DFT results

H adatom on the mixed Co/Si-terminated CoSi(100) surface with 1.9 Cp per nm² preadsorbed, surface cell area 1.56 nm² / rev-vdW-DF2 / minimum adsorbate–surface H–Co distance: 1.51 Å
adsorbed H atom on the Si-terminated CoSi₂(111) surface precovered with 5.4 N atoms/nm², surface cell area 1.12 nm² / rev-vdW-DF2 (remark: the surface itself rearranges; the layer rearranges into a lower form than its reference; may include a further rebuilding of the surface; the layer is metastable) / minimum adsorbate–surface H–Co distance: 1.60 Å / minimum adsorbate–surface H–Si distance: 1.74 Å